Crystal, Case, Theory, Remark, Core-level C 1s binding-energy shift (relative to C bonded to 3 H and O in gaseous MeOH) [eV]
aminated (001) surface of monoclinic HfO2 with 3.8 bridging NH2 and 3.8 bridging OH groups per nm², "C atom (bonded to 3 H and O) of intact adsorbed MeOH, at a coverage of 0.95/nm²", PBEsol ΔSCF on r²SCAN+rVV10 geometries, "not checked against measurements; the surface is metastable, as it has a lower form", -0.80